Relaxed structures from a DFT study of one H2 molecule in amorphous Y2Si2O7

They can include metastable forms, forms that only their symmetry keeps from distorting, and reference structures, such as a clean host or a free molecule. Many lattices were held, and may come from another functional. Learned potentials proposed many of the starting structures, and made any amorphous part.

A cell of the film with one added H2 (2 H, 70 O, 20 Si and 20 Y atoms), relaxed in r2SCAN+rVV10:
112
Lattice="11.1289 -0.1791 0.0739 -0.1828 11.2254 0.2888 0.0682 0.2867 11.6338" pbc="T T T"
Si 10.945 10.031 0.608
O 3.473 1.26 0.75
O 5.016 6.867 0.824
O 6.149 3.512 0.942
Si 7.657 4.055 0.96
O 0.54 7.329 1.032
O 1.312 10.474 1.035
O 8.586 2.811 1.534
O 7.429 8.467 1.598
O 7.93 5.421 1.72
O 3.285 8.729 1.671
Y 9.358 7.104 1.845
Y 5.368 1.519 1.895
O 10.147 9.398 1.897
O 10.82 1.791 1.979
O 3.606 3.824 2.081
Si 4.185 7.466 2.054
O 5.666 10.527 2.155
Y 1.936 2.038 2.282
Si 6.424 9.212 2.614
O 1.149 4.408 2.692
Si 9.484 2.202 2.757
O 3.234 6.372 2.765
Y 1.38 8.784 2.86
Si 2.695 4.827 2.988
O 5.363 7.992 3.132
O 3.797 1.211 3.334
O 8.733 0.891 3.371
O 10.894 7.122 3.522
O 0.713 10.927 3.732
Y 9.644 10.263 3.901
O 9.624 3.166 4.05
O 7.266 9.471 4.038
O 8.441 6.883 4.154
O 1.183 2.15 4.448
O 2.704 4.615 4.6
O 6.322 1.976 4.7
O 2.471 8.609 4.684
Si 1.023 0.589 4.835
Y 0.391 4.227 4.849
Y 6.295 6.634 4.776
Si 9.915 7.114 4.817
O 5.832 4.66 5.212
Y 4.304 0.81 5.366
O 10.032 8.643 5.402
O 10.647 0.191 5.541
Y 8.739 1.686 5.55
Si 6.94 9.727 5.63
Si 6.105 3.181 5.789
O 10.39 5.932 5.825
O 4.397 7.082 5.817
O 5.496 10.271 5.965
Si 3.041 8.03 6.068
O 2.023 11.29 6.059
O 8.101 10.664 6.189
O 7.053 8.209 6.342
O 4.727 2.835 6.637
Y 3.452 5.084 6.568
O 7.464 3.049 6.705
O 2.041 6.888 6.721
O 10.194 2.841 6.889
O 1.184 4.435 7.163
O 3.312 9.107 7.259
Y 9.901 9.83 7.369
O 4.24 0.399 7.642
O 1.348 1.805 7.714
Y 0.128 6.646 7.716
Si 0.431 3.088 7.79
O 7.097 6.021 7.819
Si 7.633 7.562 7.81
O 9.211 7.768 7.814
Y 5.104 9.74 8.225
O 0.544 9.134 8.327
Y 2.047 11.121 8.293
O 4.542 5.344 8.382
Y 8.679 3.478 8.603
O 6.543 0.361 8.781
Y 5.023 2.086 8.873
Si 6.035 5.289 8.914
O 6.871 8.434 8.921
O 9.583 11.142 9.002
O 6.53 3.756 9.076
O 9.648 5.502 9.093
O 10.93 3.185 9.328
H 4.116 7.333 9.318
H 3.843 7.877 9.762
O 2.998 1.032 9.939
Si 0.942 8.875 9.895
O 0.895 7.238 10.031
Si 9.237 0.375 10.135
O 2.366 9.588 10.13
O 8.758 1.912 10.186
O 3.912 3.369 10.422
O 6.14 6.01 10.363
Si 6.339 11.149 10.632
Si 9.456 5.745 10.666
O 5.378 9.787 10.71
O 10.939 9.342 10.936
Si 2.915 2.249 11.013
O 7.848 10.645 11.044
O 5.732 1.061 11.15
O 8.499 4.458 11.09
O 8.918 7.162 11.18
Y 6.776 7.967 11.175
O 10.418 0.418 11.329
Y 10.53 2.829 11.468
O 10.827 5.298 11.529
O 1.528 2.781 11.596
Si 1.03 6.518 11.582
Y 4.45 5.08 11.735
O 2.439 5.834 11.655
Y 3.487 10.641 11.808

A cell of the film with one added H2 (2 H, 70 O, 20 Si and 20 Y atoms), relaxed in r2SCAN+rVV10:
112
Lattice="11.1289 -0.1791 0.0739 -0.1828 11.2254 0.2888 0.0682 0.2867 11.6338" pbc="T T T"
Si 10.948 10.015 0.596
O 3.469 1.241 0.744
O 5.007 6.883 0.83
O 6.164 3.497 0.903
Si 7.677 4.026 0.91
O 0.54 7.317 1.022
O 1.313 10.458 1.023
O 8.606 2.793 1.502
O 7.441 8.443 1.613
O 7.978 5.39 1.665
O 3.295 8.753 1.696
Y 9.373 7.091 1.834
Y 5.378 1.496 1.851
O 10.149 9.388 1.887
O 10.829 1.771 1.985
O 3.609 3.854 2.073
Si 4.188 7.481 2.069
O 5.705 10.525 2.145
Y 1.95 2.051 2.282
Si 6.439 9.203 2.622
Si 9.489 2.2 2.749
O 1.15 4.408 2.698
H 6.192 5.389 2.73
O 3.198 6.404 2.76
Y 1.385 8.777 2.869
Si 2.691 4.848 2.987
H 5.625 5.077 3.126
O 5.363 8.008 3.151
O 3.82 1.226 3.316
O 8.717 0.902 3.366
O 10.885 7.12 3.517
O 0.728 10.928 3.725
Y 9.654 10.28 3.879
O 9.632 3.172 4.037
O 7.29 9.474 4.038
O 8.425 6.857 4.161
O 1.209 2.15 4.45
O 2.723 4.631 4.599
O 6.309 2.051 4.722
O 2.439 8.625 4.718
Si 1.035 0.588 4.83
Y 6.284 6.646 4.832
Si 9.901 7.113 4.81
Y 0.404 4.226 4.856
Y 4.299 0.847 5.354
O 5.81 4.711 5.44
O 10.006 8.651 5.378
O 10.651 0.2 5.521
Y 8.735 1.704 5.547
Si 6.946 9.758 5.618
O 10.396 5.937 5.818
O 4.381 7.101 5.814
Si 6.093 3.19 5.875
O 5.496 10.311 5.921
Si 3.028 8.033 6.089
O 2.035 11.284 6.053
O 8.099 10.693 6.196
O 7.03 8.259 6.372
Y 3.472 5.092 6.588
O 4.699 2.82 6.685
O 2.037 6.88 6.73
O 7.452 2.994 6.772
O 10.18 2.847 6.886
O 1.193 4.402 7.16
O 3.33 9.088 7.298
Y 9.915 9.843 7.353
O 4.257 0.395 7.639
O 1.296 1.754 7.714
Y 0.123 6.642 7.711
Si 0.419 3.067 7.786
O 7.08 6.06 7.827
Si 7.638 7.591 7.824
O 9.216 7.78 7.799
Y 5.153 9.764 8.177
O 0.55 9.129 8.313
Y 2.07 11.099 8.288
O 4.504 5.424 8.428
Y 8.662 3.472 8.629
O 6.56 0.36 8.787
Y 5.036 2.077 8.892
Si 6.008 5.337 8.918
O 6.893 8.46 8.946
O 9.553 11.114 9.003
O 6.497 3.798 9.071
O 9.648 5.502 9.074
O 10.923 3.172 9.326
O 2.994 1.023 9.93
Si 0.949 8.859 9.88
O 0.882 7.224 10.017
Si 9.224 0.355 10.138
O 2.381 9.552 10.117
O 8.747 1.893 10.194
O 3.913 3.357 10.427
O 6.139 6.043 10.375
Si 9.464 5.741 10.647
Si 6.334 11.131 10.631
O 5.367 9.776 10.693
O 10.948 9.332 10.92
Si 2.914 2.235 11.01
O 8.508 4.438 11.043
O 5.73 1.049 11.143
O 7.838 10.626 11.061
O 8.926 7.157 11.165
Y 6.789 7.983 11.187
O 10.415 0.402 11.323
Y 10.538 2.808 11.461
O 10.826 5.284 11.517
O 1.531 2.774 11.596
O 2.436 5.826 11.637
Si 1.027 6.509 11.568
Y 4.446 5.093 11.71
Y 3.472 10.613 11.786

A cell of the film with one added H2 (2 H, 70 O, 20 Si and 20 Y atoms), relaxed in r2SCAN+rVV10:
112
Lattice="11.1289 -0.1791 0.0739 -0.1828 11.2254 0.2888 0.0682 0.2867 11.6338" pbc="T T T"
Si 10.936 10.028 0.63
O 3.464 1.242 0.738
O 5.028 6.901 0.828
O 6.153 3.534 0.942
Si 7.671 4.043 0.974
O 1.305 10.475 1.045
O 0.519 7.33 1.07
O 8.575 2.768 1.511
O 7.437 8.457 1.611
O 3.277 8.738 1.709
O 7.977 5.381 1.768
Y 5.37 1.524 1.859
Y 9.357 7.09 1.881
O 10.148 9.387 1.921
O 10.827 1.79 1.962
O 3.623 3.818 2.061
Si 4.194 7.478 2.066
O 5.674 10.523 2.136
Y 1.938 2.034 2.267
Si 6.432 9.214 2.615
Si 9.485 2.186 2.739
O 1.167 4.399 2.656
O 3.255 6.369 2.766
Y 1.378 8.767 2.906
Si 2.711 4.823 2.964
O 5.369 8.003 3.149
O 3.806 1.215 3.307
O 8.731 0.88 3.356
O 10.903 7.07 3.558
O 0.728 10.917 3.733
Y 9.651 10.264 3.909
O 9.622 3.158 4.026
O 7.282 9.484 4.031
O 8.439 6.892 4.201
O 1.199 2.144 4.439
O 2.709 4.614 4.574
O 6.322 1.982 4.702
Si 1.032 0.586 4.832
Y 0.395 4.232 4.808
Y 6.285 6.642 4.806
O 2.439 8.586 4.754
Si 9.921 7.104 4.852
O 5.825 4.66 5.18
Y 4.297 0.837 5.338
O 10.061 8.644 5.405
O 10.645 0.199 5.517
Y 8.703 1.694 5.528
Si 6.941 9.751 5.612
Si 6.093 3.194 5.78
O 4.382 7.054 5.831
O 10.39 5.925 5.87
O 5.492 10.303 5.919
Si 3.039 7.996 6.123
O 2.036 11.277 6.051
O 8.1 10.674 6.196
O 7.021 8.251 6.36
O 4.707 2.857 6.622
Y 3.43 5.037 6.56
O 7.436 3.063 6.71
O 2.036 6.851 6.779
O 10.117 2.791 6.892
O 1.202 4.249 7.017
O 3.355 9.061 7.325
Y 9.93 9.86 7.367
O 4.271 0.42 7.615
O 1.179 1.628 7.735
Si 0.384 2.995 7.737
O 7.072 6.061 7.8
Y 0.114 6.663 7.757
Si 7.635 7.593 7.81
O 9.213 7.788 7.796
Y 5.178 9.791 8.178
O 0.546 9.118 8.342
Y 2.097 11.067 8.29
O 4.522 5.345 8.371
Y 8.669 3.492 8.598
O 6.561 0.4 8.796
Y 5.041 2.113 8.867
Si 6.013 5.33 8.902
O 6.897 8.467 8.935
O 9.524 11.074 9.034
O 6.529 3.803 9.085
O 9.628 5.523 9.111
O 10.944 3.212 9.281
H 1.711 4.832 9.255
H 2.256 5.341 9.302
O 3.028 1.04 9.911
Si 0.93 8.88 9.92
O 0.863 7.252 10.075
O 2.362 9.573 10.148
Si 9.218 0.362 10.157
O 8.779 1.914 10.172
O 6.105 6.075 10.341
O 3.935 3.374 10.439
Si 6.323 11.17 10.643
Si 9.455 5.75 10.688
O 5.359 9.81 10.685
Si 2.931 2.244 11
O 10.927 9.348 10.954
O 8.497 4.462 11.101
O 7.819 10.658 11.087
O 5.736 1.092 11.156
O 8.912 7.16 11.216
Y 6.788 8.007 11.179
O 10.398 0.412 11.352
Y 10.542 2.824 11.441
O 10.833 5.291 11.539
O 1.536 2.779 11.563
Si 1.024 6.529 11.618
Y 4.462 5.104 11.736
O 2.453 5.883 11.705
Y 3.466 10.62 11.812

A cell of the film with one added H2 (2 H, 70 O, 20 Si and 20 Y atoms), relaxed in r2SCAN+rVV10:
112
Lattice="11.1289 -0.1791 0.0739 -0.1828 11.2254 0.2888 0.0682 0.2867 11.6338" pbc="T T T"
Si 10.957 10.045 0.583
O 3.463 1.242 0.746
O 5.007 6.862 0.811
O 6.145 3.475 0.893
Si 7.623 4.091 0.939
O 0.526 7.301 1.031
O 1.322 10.477 1.027
O 8.587 2.905 1.59
O 7.775 5.515 1.628
O 7.43 8.493 1.597
O 3.289 8.709 1.667
Y 9.349 7.137 1.826
Y 5.347 1.521 1.882
O 10.129 9.43 1.851
O 10.801 1.795 1.984
O 3.652 3.795 2.09
Si 4.194 7.45 2.054
O 5.653 10.532 2.159
Y 1.928 2.02 2.283
H 10.525 5.072 2.434
H 9.793 4.966 2.588
Si 6.419 9.222 2.616
O 1.209 4.374 2.721
Si 9.468 2.199 2.775
O 3.28 6.339 2.79
Y 1.41 8.832 2.861
Si 2.756 4.791 3.019
O 5.37 7.992 3.126
O 3.784 1.198 3.332
O 8.717 0.877 3.362
O 10.864 7.32 3.524
O 0.712 10.921 3.732
Y 9.644 10.242 3.879
O 7.269 9.472 4.04
O 9.641 3.118 4.098
O 8.441 6.852 4.139
O 1.194 2.127 4.458
O 2.749 4.57 4.629
O 6.314 1.969 4.726
O 2.491 8.627 4.694
Si 1.02 0.57 4.845
Y 6.292 6.629 4.769
Si 9.898 7.15 4.813
Y 0.416 4.184 4.888
O 5.858 4.655 5.215
Y 4.3 0.824 5.362
O 9.937 8.66 5.446
O 10.64 0.174 5.541
Y 8.733 1.662 5.57
Si 6.931 9.729 5.629
Si 6.11 3.181 5.808
O 10.434 5.952 5.772
O 4.396 7.067 5.814
O 5.477 10.268 5.94
Si 3.051 8.023 6.073
O 2.023 11.267 6.062
O 8.069 10.67 6.226
O 7.037 8.212 6.347
Y 3.453 5.09 6.603
O 4.729 2.854 6.661
O 7.469 3.04 6.721
O 2.034 6.884 6.706
O 10.195 2.836 6.897
O 1.177 4.427 7.182
O 3.334 9.068 7.294
Y 9.881 9.831 7.39
O 4.246 0.4 7.634
O 1.347 1.795 7.716
Y 0.121 6.648 7.698
Si 0.425 3.075 7.806
O 7.077 6.024 7.813
Si 7.623 7.56 7.812
O 9.203 7.757 7.826
Y 5.13 9.753 8.204
O 0.551 9.133 8.315
Y 2.057 11.11 8.292
O 4.51 5.397 8.425
Y 8.663 3.471 8.615
O 6.552 0.358 8.783
Y 5.025 2.078 8.884
Si 6.013 5.309 8.915
O 6.869 8.428 8.93
O 9.557 11.179 8.991
O 6.504 3.771 9.068
O 9.647 5.489 9.072
O 10.918 3.163 9.34
O 2.984 1.013 9.939
Si 0.973 8.864 9.877
O 0.905 7.23 10.015
Si 9.229 0.394 10.137
O 2.409 9.552 10.107
O 8.733 1.924 10.217
O 3.896 3.352 10.418
O 6.144 6.013 10.37
Si 9.472 5.744 10.645
Si 6.342 11.13 10.63
O 5.389 9.763 10.7
O 10.977 9.352 10.912
Si 2.9 2.231 11.012
O 7.855 10.648 11.049
O 5.714 1.033 11.141
O 8.508 4.466 11.088
O 8.953 7.169 11.157
Y 6.792 7.945 11.195
O 10.437 0.434 11.302
Y 10.52 2.839 11.479
O 10.848 5.279 11.485
O 1.519 2.771 11.604
Si 1.036 6.512 11.566
Y 4.45 5.072 11.719
O 2.444 5.827 11.658
Y 3.502 10.618 11.793

A cell of the film with one added H2 (2 H, 70 O, 20 Si and 20 Y atoms), relaxed in r2SCAN+rVV10:
112
Lattice="11.1289 -0.1791 0.0739 -0.1828 11.2254 0.2888 0.0682 0.2867 11.6338" pbc="T T T"
Si 10.854 10.052 0.6
O 3.397 1.316 0.656
O 4.968 6.879 0.843
O 6.125 3.514 0.881
Si 7.648 4.022 0.903
O 0.476 7.307 1.048
O 1.229 10.505 0.987
O 8.557 2.74 1.417
O 7.387 8.413 1.619
O 7.962 5.353 1.708
O 3.27 8.811 1.678
Y 5.354 1.506 1.784
O 10.837 1.802 1.843
Y 9.314 7.076 1.858
O 10.069 9.389 1.871
Si 4.139 7.519 2.05
O 3.569 3.951 2.05
Y 1.929 2.17 2.169
O 5.688 10.54 2.153
Si 9.49 2.155 2.631
Si 6.402 9.204 2.616
O 1.1 4.445 2.654
O 3.091 6.495 2.74
Y 1.358 8.723 2.881
Si 2.626 4.924 2.959
O 8.74 0.84 3.236
O 3.785 1.27 3.227
O 5.309 8.016 3.151
O 10.812 7.145 3.545
O 0.701 10.804 3.686
O 9.621 3.13 3.92
Y 9.613 10.192 3.898
O 7.258 9.44 4.035
O 1.181 2.109 4.285
O 8.387 6.864 4.258
O 6.308 2.011 4.632
O 2.644 4.699 4.564
Si 1.011 0.561 4.709
Y 0.38 4.142 4.836
Y 6.227 6.68 4.847
O 2.316 8.529 4.793
Si 9.88 7.1 4.876
O 5.773 4.682 5.123
Y 4.275 0.874 5.264
O 10.601 0.235 5.36
Y 8.644 1.712 5.384
O 10.022 8.622 5.489
Si 6.916 9.781 5.601
O 2.194 0.118 5.699
Si 6.08 3.224 5.715
O 4.311 7.036 5.84
O 10.399 5.908 5.87
O 5.458 10.337 5.866
Si 2.952 7.932 6.143
O 8.08 10.717 6.146
O 6.951 8.314 6.41
O 4.714 2.857 6.575
O 7.44 3.11 6.614
Y 3.38 4.953 6.579
O 10.093 2.771 6.759
O 1.967 6.774 6.829
O 1.43 3.65 6.908
O 3.282 9.04 7.318
Y 9.968 10.067 7.37
O 4.253 0.431 7.543
Si 0.312 2.691 7.644
O 0.616 1.109 7.732
Y -0.016 6.896 7.749
O 7.095 6.106 7.806
Si 7.602 7.663 7.848
O 9.163 7.933 7.86
Y 5.15 9.781 8.115
Y 2.102 11.002 8.219
O 4.534 5.387 8.317
O 0.508 9.152 8.328
Y 8.674 3.519 8.491
O 6.479 0.339 8.815
Y 5.044 2.104 8.821
Si 6.013 5.342 8.871
O 6.529 3.807 9
H 1.549 4.818 9
O 6.794 8.462 8.977
O 9.652 5.53 9.062
O 9.176 10.91 9.07
O 10.934 3.09 9.151
H 2.047 5.355 9.163
O 2.937 1.11 9.796
Si 0.873 8.915 9.916
O 0.808 7.287 10.046
O 8.709 1.93 10.08
O 2.308 9.602 10.123
Si 9.061 0.359 10.168
O 3.926 3.407 10.345
O 6.085 6.041 10.338
Si 9.429 5.755 10.641
O 5.261 9.77 10.716
Si 6.208 11.127 10.664
Si 2.885 2.306 10.899
O 10.858 9.358 10.933
O 8.471 4.461 11.026
O 5.597 1.071 11.123
O 8.873 7.156 11.175
Y 6.726 7.982 11.189
O 7.686 10.721 11.222
O 10.306 0.422 11.296
Y 10.504 2.815 11.334
O 1.508 2.886 11.458
O 10.805 5.283 11.482
O 2.418 5.897 11.618
Si 0.982 6.53 11.571
Y 4.42 5.11 11.699
Y 3.365 10.673 11.77

A cell of the film with one added H2 (2 H, 70 O, 20 Si and 20 Y atoms), relaxed in r2SCAN+rVV10:
112
Lattice="11.1289 -0.1791 0.0739 -0.1828 11.2254 0.2888 0.0682 0.2867 11.6338" pbc="T T T"
Si -0.121 10.205 0.544
O 3.515 1.24 0.786
O 5.067 6.863 0.861
O 6.196 3.508 0.991
Si 7.699 4.066 0.995
O 0.588 7.328 1.031
O 1.37 10.474 1.06
O 8.654 2.838 1.559
O 7.476 8.478 1.624
O 3.343 8.714 1.718
O 7.975 5.43 1.76
Y 9.423 7.117 1.857
O 10.196 9.407 1.903
Y 5.393 1.506 1.953
O 10.836 1.735 2.032
O 3.647 3.782 2.12
Si 4.241 7.447 2.101
O 5.683 10.503 2.179
Y 1.96 1.99 2.317
Si 6.463 9.2 2.647
O 1.184 4.379 2.705
Si 9.507 2.199 2.798
O 3.29 6.337 2.784
Y 1.45 8.817 2.902
Si 2.731 4.799 3.008
O 5.429 7.961 3.178
O 8.713 0.909 3.404
O 3.804 1.15 3.363
O 10.996 7.146 3.515
O 0.756 10.947 3.76
Y 9.672 10.295 3.887
O 9.661 3.156 4.095
O 8.542 6.979 4.125
O 7.307 9.498 4.061
O 1.244 2.149 4.501
O 2.721 4.606 4.622
O 6.279 1.968 4.707
O 2.56 8.634 4.715
Y 6.378 6.573 4.82
Si 10.02 7.174 4.805
Si 1.042 0.593 4.877
Y 0.442 4.225 4.87
O 5.761 4.626 5.297
Y 4.292 0.752 5.393
O 10.137 8.696 5.393
O 10.649 0.221 5.545
H 8.47 5.206 5.478
Y 8.743 1.675 5.595
Si 6.976 9.718 5.654
Si 6.053 3.13 5.835
O 10.494 5.984 5.805
O 4.463 7.057 5.812
H 7.971 4.914 5.951
O 5.532 10.264 5.994
Si 3.115 8.008 6.088
O 2.009 11.251 6.12
O 8.13 10.65 6.24
O 7.09 8.194 6.352
Y 3.507 5.069 6.581
O 4.675 2.792 6.678
O 2.093 6.869 6.713
O 7.393 2.951 6.779
O 10.168 2.848 6.944
O 1.189 4.417 7.188
O 3.391 9.05 7.312
Y 9.964 9.832 7.381
O 4.263 0.379 7.68
Y 0.187 6.63 7.731
O 1.321 1.781 7.754
Si 0.425 3.082 7.827
Si 7.676 7.568 7.829
O 9.256 7.762 7.793
O 7.103 6.041 7.865
Y 5.161 9.75 8.252
O 4.531 5.391 8.424
O 0.602 9.119 8.351
Y 2.073 11.12 8.355
Y 8.668 3.468 8.662
O 6.583 0.375 8.816
Y 5.051 2.079 8.906
O 6.936 8.454 8.944
Si 6.022 5.325 8.951
O 9.617 11.134 9.018
O 6.519 3.789 9.116
O 9.67 5.502 9.105
O 10.941 3.189 9.371
Si 1.019 8.847 9.914
O 3.033 1.019 9.977
O 0.947 7.21 10.041
O 2.451 9.544 10.149
Si 9.281 0.365 10.155
O 8.788 1.898 10.228
O 6.141 6.043 10.398
O 3.945 3.356 10.465
Si 9.493 5.743 10.68
O 5.425 9.778 10.724
Si 6.384 11.146 10.662
O 11.019 9.339 10.944
Si 2.952 2.233 11.057
O 8.52 4.467 11.113
O 7.893 10.633 11.066
O 5.774 1.045 11.191
O 8.962 7.162 11.199
Y 6.828 7.977 11.21
O 10.474 0.409 11.338
Y 10.567 2.82 11.508
O 10.86 5.289 11.546
O 1.559 2.752 11.64
Si 1.072 6.501 11.599
O 2.474 5.802 11.687
Y 4.488 5.072 11.776
Y 3.55 10.616 11.842

A cell of the film with one added H2 (2 H, 70 O, 20 Si and 20 Y atoms), relaxed in r2SCAN+rVV10:
112
Lattice="11.2853 0.0111 -0.2338 0.0026 11.2191 -0.3618 -0.2313 -0.3634 11.5603" pbc="T T T"
O 8.728 9.977 -0.137
O 2.829 10.127 -0.124
Y 9.196 2.872 -0.01
O 11.187 9.207 0.015
Y 7.189 0.139 0.094
Y 8.402 6.355 0.183
Si 4.481 2.518 0.505
Y 1.559 3.056 0.747
O 5.356 1.194 1.045
O 10.429 6.112 1.068
O 8.274 4.383 1.305
Y 5.813 7.958 1.324
Si 2.293 10.777 1.266
O 1.36 0.867 1.426
O 8.489 1.369 1.46
O 10.801 3.341 1.51
Y 0.988 7.488 1.523
O 6.02 10.169 1.482
Y 10.508 0.112 1.627
O 6.366 5.932 1.725
O 3.758 7.24 1.702
O 8.143 7.974 1.729
O 3.614 2.985 1.794
Si 10.988 4.874 1.985
O 1.325 5.107 2.074
O 1.426 9.739 2.201
Si 5.136 0.182 2.374
Si 7.114 4.689 2.4
O 3.568 -0.07 2.606
O 8.88 10.502 2.582
Si 8.846 8.929 2.84
O 6.327 3.392 2.929
O 10.428 8.394 3.039
Si 3.588 6.804 3.231
O 10.983 1.116 3.574
O 10.673 5.171 3.559
O 2.053 7.311 3.61
Y 7.983 1.244 3.658
O 5.661 0.833 3.753
Y 4.333 3.236 3.832
O 3.621 5.285 3.829
O 7.837 5.252 3.833
O 4.747 7.601 4.115
O 1.837 2.956 4.298
O 8.103 8.535 4.254
Y 1.1 9.31 4.357
Y 9.5 6.791 4.542
Y 1.447 5.281 4.628
Si 0.872 1.712 4.716
O 8.4 2.955 5.147
O 3.139 9.4 5.074
O 1.824 0.477 5.298
Si 7.808 4.452 5.284
O 8.368 0.166 5.54
Si 4.313 8.372 5.496
O 0.318 7.317 5.568
O 6.256 4.349 5.777
Y 4.103 0.127 5.913
O 4.739 2.285 5.94
O 5.476 9.401 5.983
O 0.051 2.14 6.184
O 8.659 5.46 6.236
Y 7.683 9.583 6.273
O 9.461 8.113 6.505
O 0.329 9.706 6.485
O 0.878 4.71 6.577
O 3.706 7.294 6.578
Si 11.114 8.224 6.609
Y 8.88 1.649 6.927
Si 5.569 3.341 6.873
Si 0.505 3.359 7.271
Y 1.121 0.439 7.564
O 6.825 2.584 7.723
O 3.182 0.044 7.8
O 10.328 3.468 7.874
O 4.657 4.116 7.889
O 7.323 0.132 7.983
O 1.628 2.632 8.18
Y 9.117 6.649 8.191
Si 3.553 7.299 8.219
O 10.279 0.69 8.309
O 0.09 7.599 8.292
H 6.702 5.586 8.434
O 7.428 8.14 8.373
H 7.192 5.079 8.699
O 2.92 8.7 8.736
Si 6.61 1.301 8.838
O 2.65 6.058 8.799
O 5.043 7.211 8.798
O 5.056 1.196 9.171
O 10.094 9.619 9.297
Y 3.607 3.1 9.411
Si 10.448 4.028 9.441
O 0.159 5.275 9.462
Si 6.205 8.134 9.47
Y 3.655 10.752 9.518
O 1.008 -0.295 9.746
Si 10.668 -0.024 9.694
O 8.983 4.539 9.925
O 5.671 9.65 9.855
Si 1.673 5.587 10.037
Y 1.103 8.714 9.954
O 7.471 1.476 10.202
O 9.304 7.278 10.273
O 10.988 2.937 10.453
O 2.225 4.249 10.725
Si 9.602 8.802 10.66
O 6.507 7.339 10.873
O 1.499 6.833 11.045
O 10.158 0.569 11.085
O 3.08 1.506 11.058
O 5.033 3.207 11.19

A cell of the film with one added H2 (2 H, 70 O, 20 Si and 20 Y atoms), relaxed in r2SCAN+rVV10:
112
Lattice="11.2853 0.0111 -0.2338 0.0026 11.2191 -0.3618 -0.2313 -0.3634 11.5603" pbc="T T T"
O 8.772 10.019 -0.11
O 2.839 10.118 -0.124
Y 9.178 2.867 -0.007
O 11.211 9.21 0.011
Y 7.18 0.123 0.105
Y 8.378 6.369 0.161
Si 4.444 2.49 0.521
Y 1.533 3.043 0.737
O 5.337 1.177 1.049
O 10.418 6.094 1.042
O 8.263 4.387 1.291
Si 2.298 10.758 1.269
O 1.37 0.852 1.437
Y 5.82 7.971 1.377
O 8.486 1.37 1.46
O 10.787 3.325 1.517
Y 0.986 7.473 1.515
O 6.046 10.182 1.516
Y 10.509 0.117 1.625
O 6.359 5.931 1.722
O 3.756 7.237 1.704
O 8.152 7.97 1.741
O 3.582 2.955 1.81
Si 10.971 4.866 1.973
O 1.31 5.093 2.065
O 1.433 9.717 2.202
O 3.575 11.113 2.257
Si 5.132 0.181 2.39
Si 7.109 4.688 2.396
O 8.892 10.503 2.595
Si 8.854 8.929 2.847
O 6.321 3.39 2.919
O 10.432 8.386 3.047
Si 3.585 6.798 3.231
O 10.66 5.172 3.547
O 10.987 1.109 3.573
O 2.05 7.297 3.609
Y 7.982 1.241 3.661
O 5.642 0.853 3.766
Y 4.335 3.229 3.844
O 7.829 5.247 3.833
O 3.62 5.278 3.826
O 4.747 7.599 4.112
O 1.844 2.946 4.292
O 8.101 8.537 4.258
Y 1.105 9.295 4.354
Y 9.492 6.786 4.548
Y 1.439 5.264 4.608
Si 0.882 1.7 4.708
O 8.399 2.955 5.146
O 3.136 9.379 5.099
O 1.834 0.463 5.286
Si 7.798 4.449 5.288
O 8.36 0.167 5.542
Si 4.326 8.363 5.504
O 0.316 7.305 5.572
O 6.244 4.333 5.772
Y 4.106 0.121 5.905
O 4.718 2.29 5.97
O 5.488 9.405 5.97
O 0.067 2.126 6.176
O 8.635 5.46 6.249
Y 7.69 9.58 6.277
O 9.46 8.112 6.502
O 0.326 9.703 6.474
O 0.905 4.694 6.565
O 3.764 7.28 6.6
Si 11.111 8.223 6.604
Y 8.885 1.649 6.928
Si 5.574 3.339 6.892
Si 0.521 3.347 7.26
Y 1.127 0.427 7.554
O 6.836 2.571 7.721
O 3.188 0.037 7.793
O 10.343 3.458 7.848
O 4.7 4.123 7.934
O 7.338 0.124 7.996
O 1.637 2.618 8.176
Y 9.147 6.646 8.212
Si 3.579 7.284 8.238
O 10.292 0.696 8.309
O 0.086 7.609 8.293
O 7.424 8.098 8.383
O 2.931 8.688 8.734
Si 6.612 1.293 8.84
O 2.663 6.044 8.797
O 5.046 7.19 8.87
O 5.055 1.2 9.165
O 10.096 9.633 9.303
Y 3.599 3.082 9.405
Si 10.428 4.062 9.399
O 0.176 5.28 9.42
Si 6.208 8.146 9.485
Y 3.657 10.747 9.507
O 1.02 -0.302 9.737
Si 10.683 -0.017 9.693
O 8.966 4.647 9.786
O 5.682 9.68 9.819
H 6.518 5.049 10.05
Si 1.677 5.576 10.027
Y 1.116 8.709 9.954
O 7.46 1.471 10.215
O 9.301 7.305 10.287
O 10.925 2.999 10.46
H 6.217 4.599 10.578
O 2.21 4.23 10.717
Si 9.618 8.821 10.671
O 6.521 7.45 10.933
O 1.498 6.819 11.039
O 10.198 0.597 11.084
O 3.057 1.488 11.056
O 4.997 3.182 11.215
